α-cristobalite SiO2(101) terminated by 4.9 non-geminal single silanol groups per nm², reaction O-H* + Sb(NMe2)3 → O-Sb(NMe2)2* + HNMe2 (first ligand exchange), A = 1.63 nm² per surface cell / r2SCAN+rVV10 (remark: this method missed its lab check on barriers; a barrierless path may exist) / activation barrier (from the adsorbed state): 0.14 eV / transition-state energy (relative to the separated reactants): -0.92 eV / reverse barrier (from an intermediate): 0.25 eV / overall barrier (largest rise from any state to a later one, desorption included): 0.14 eV